Computed values

Calculations on PdAgSn2 [#164] with r2SCAN yield a total magnetic moment per atom of 0.00 μB/atom.
With r2SCAN, we obtain for LiAl(CO3)2 [#148] a total magnetic moment per atom of 0.00 μB/atom.
With VASP (PBEsol, Makov-Payne), we obtain for the F–Al pair in polar HfO2 with F on a 3-fold site for Δμ(O) = −2.8 eV an optical trap energy of the first electron of 0.755 eV and a BE of 0.512 eV.
As measured, CuAlGeSe4 (tetragonal) has a band gap of 2.25 eV. With HSE06, we obtain for CuAlGeSe4 [I-4] a calculated energy band gap of 2.05 eV.
With r²SCAN+rVV10, we obtain for Cs3MgBrCl4 [I4/mcm] an atomic volume of 35.0 Å³ per atom.
Calculations on Ba2GaSbO6 [#225] with HSE06 yield a calculated energy band gap of 2.26 eV.
With PBEsol, we obtain for Zr3AlC2 MAX phase [P63/mmc] an atomic volume of 15.6 Å³ per atom.
With HSE06, we obtain for LiTl3Cl6 [P21/c] a calculated E_g^dir of 2.63 eV.
Calculations on OV⁰ in 3C-SiC with back C at (−1, −1, +1)% strain with VASP (PBE, k-mesh) yield a 0–0 transition energy of 1.086 eV, a total Huang–Rhys factor S of 1.93 and a radiative lifetime τ_rad of 68.9 ns.
Calculations on EuNbF6 [#166] with r2SCAN yield a total magnetic moment per atom of 1.00 μB/atom.
Calculations on the Pt/Co3/Rh1/Ag1 stack under −2% strain with PBEsol yield an energy cost of straining the magnet and cap of 2.13 J/m^2.
Calculations on Ba2Ru [#225] (nonmagnetic calculation) with r²SCAN+rVV10 yield a heat of formation of 0.43 eV atom⁻¹.
Measurements on YSi2 (phase not stated) find a band gap of 0 eV (metallic, no gap). Calculations on yttrium disilicide (YSi2) [#191] with PBE yield a calculated energy band gap of 0.00 eV.
Calculations on Ca3Y2Pd5 [#123] with r2SCAN yield a theoretical density of 6.39 g/cm³, a decomposition energy (negative if stable) of 10 meV atom⁻¹, a cohesive energy E_c of 4.27 eV atom⁻¹ and a N(E_F) of 0.44 per eV per atom.
With PBEsol, we obtain for a Li self-interstitial (Li_i) in Rb2Li3InS4 [#93] a single-atom lithium binding energy in the host of -1.17 eV, a single-Li insertion potential of -1.17 V, a volume change on inserting one Li atom of 32.8 Å^3, a difference in total cell magnetic moment (with minus without one interstitial Li atom) of 0.00 Bohr magnetons and an initial Li insertion voltage of -1.17 V.
With r2SCAN, we obtain for the (001) surface of RhPtGe [#62] a vacuum work function of 5.09 eV.
Calculations on LiBe4AlN4 [P21/m] with r2SCAN yield a theoretical density of 2.93 g/cm³ and a cohesive energy E_c of 5.10 eV atom⁻¹.
With HSE06, we obtain for B2AsP [#33] a calculated energy band gap of 1.82 eV.
With PBE, we obtain for the (201) surface of SrAu3Ge [P4/nmm] a specific surface energy of 0.51 J/m^2.
Calculations on Li2HfI6 [#148] with HSE06 yield a calculated E_g^dir of 3.11 eV.
Calculations on interstitial H in IrPtBe2 [Fm-3m] with r2SCAN yield a single-atom hydrogen binding energy in the host of -0.91 eV, a volume change on inserting one H atom of 3.3 Å^3 and a difference in total cell magnetic moment (with minus without one interstitial H atom) of 0.00 Bohr magnetons.
Calculations on Si: silicon with 1 B, 1 P and 1 H added, and 1 Si removed, in charge state +1, structure 9fe900 with our DFT code (PBEsol) yield an energy change from the start of -0.58 eV.
In the lab, Mg3As2 (phase not stated) shows a formation enthalpy of -440 kJ/mol (298 K, Knudsen effusion mass spectrometry). Calculations on Mg3As2 [R32] with r2SCAN yield a heat of formation of -0.66 eV atom⁻¹.
With r2SCAN, we obtain for the (211) surface of B2 IrAl [Pm-3m] a vacuum work function of 4.62 eV.